Computed values

With r2SCAN with a full core hole, we obtain for an O atom (of a hydroxyl; neighbours Ga at 1.89 Å (which has 4 O), In at 2.35 Å (6 O), Zn at 2.38 Å (5 O); H at 0.970 Å; 0.97 Å from the defect) at interstitial H (charge +1; as a hydroxyl; nearest metals Ga at 2.4 Å, In at 2.7 Å, Ga at 3.0 Å, Zn at 3.1 Å and Ga at 3.4 Å) in amorphous mixed oxide of indium, gallium and zinc in the atomic proportions 1:4:1 (broadening = 1 eV, energy calibrated to expt. ZnO peak) (remark: not checked against measurements; a learned potential made the glass) a X-ray absorption cross-section σ at O K-edge peak 1 of 2 of 1.53 Mb and an O K-edge XAS intensity at the top of peak 2 of 2 (as a cross section) of 0.79 Mb. With r2SCAN, we obtain for a pair made of a vacancy on the Ga sublattice and a Ca-on-Ga substitution in beta-Ga2O3 (space group C2/m) (4-fold O-coordinated Ga site (mean distance 1.84 Å) and 6-fold O-coordinated Ga site (mean distance 2.00 Å), total magnetic moment 1 μB for q = -1 and 0 μB for q = -2) (remark: one charge is never the lowest (negative U); the carrier changes its orbital on the way; such barriers missed their lab check, and real ones can be far lower) a height of the crossing point above the initial-state minimum in the configuration coordinate diagram, electron capture at q = -1 of 0.00 eV and a non-radiative electron-capture barrier by Marcus theory, starting from charge state -1 of 0.01 eV. Calculations on Se on O's site in WO3 (space group P21/c) (on the 4e site with 2 W neighbours at a mean 1.97 Å) with HSE06 (remark: this charge state isn't settled) yield a nearest-neighbor Se-O distance (charge state +6) of 1.75 Å, a Δr(Se) from the lattice site, q = +6 of 2.17 Å, a nearest-neighbor Se-O distance (charge state +4) of 1.80 Å, a Δr(Se) from the lattice site, q = +4 of 1.68 Å, a nearest-neighbor Se-O distance (charge state +2) of 1.83 Å and a Δr(Se) from the lattice site, q = +2 of 1.16 Å. With DD-RSH-CAM, we obtain for Ni on Zn's site in Zn2SnO4 (space group P4122) (on the 4a site with 6 O neighbours at a mean 2.13 Å) a nearest-neighbor Ni-O distance (charge state +2) of 2.05 Å, a Δr(Ni) from the lattice site, q = +2 of 0.16 Å, a nearest-neighbor Ni-O distance (charge state +1) of 1.96 Å, a Δr(Ni) from the lattice site, q = +1 of 0.06 Å, a nearest-neighbor Ni-O distance (charge state 0) of 2.07 Å and a Δr(Ni) from the lattice site, q = 0 of 0.07 Å. With LAK on r2SCAN geometries, we obtain for an O atom (bonded to 3 In and 1 Ga; 2.71 Å from the defect) at interstitial H (charge -1; as H on metal; nearest metals Ga at 1.7 Å, In at 2.2 Å, In at 2.8 Å, Ga at 2.9 Å and Ga at 3.1 Å) in a-InGaO (In:Ga = 2:1) (remark: such values missed their lab check; a learned potential made the glass; the structure isn't a minimum in HSE06; usually not the lowest form at this charge) a nuclear quadrupole coupling constant C_Q of ¹⁷O of -3.01 MHz. With r2SCAN on HSE06 geometries, we obtain for a pair made of an interstitial H atom and a Ga-on-Al substitution in alpha-Al2O3 (charge 0, spin 1/2, about C3 symmetry, nucleus: Al with 6 O at 1.89 to 1.96 Å and 1 H at 1.96 Å, 1.96 Å from the atom with the most spin) (remark: this charge is never the stable one; the isotropic part lacks core polarization) an isotropic ²⁷Al HFCC of -26.1 MHz and a ²⁷Al anisotropic hyperfine constant b (A∥ = a + 2b) of 1.85 MHz. With r2SCAN, we obtain for a Ga atom (bonded to 5 O; 2.34 Å from the defect) at interstitial H (charge +1; as a hydroxyl; nearest metals Ga at 2.3 Å, Zn at 2.4 Å, Zn at 2.5 Å, Zn at 2.5 Å and Ga at 2.9 Å) in low-density non-crystalline InGaZnO4 (mass density 5.53 g/cm³) (remark: not checked against measurements; a learned potential made the glass; without the cell's charged background, about 0.2 eV higher per unit of positive charge; with the core hole its sign may differ) a Ga 1s binding energy shift without final-state effects, relative to the Ga average in the defect-free film of 0.00 eV and an initial-state Ga 1s core-level binding energy shift relative to the same atom in the defect-free structure of 0.36 eV. With r2SCAN+rVV10//rev-vdW-DF2, we obtain for the reaction Si3H8* + Cl* → SiH3SiH2SiH2* + HCl* on Si-terminated CoSi2(111) precovered with 9.0 Cl per nm² (1.12 nm² cell) (remark: not checked against measurements; the surface itself rearranges; the layer rearranges into a higher form than its reference, and a lower one may exist; may include a further rebuilding of the surface) a Δ_rE for separately adsorbed species of 0.47 eV.